[r2SCAN] Y2MgS4 (yttrium magnesium sulfide) (Cmc2_1): elastic constant C44 = 42.3 GPa, elastic constant C55 = 23.6 GPa, elastic constant C66 = 41.2 GPa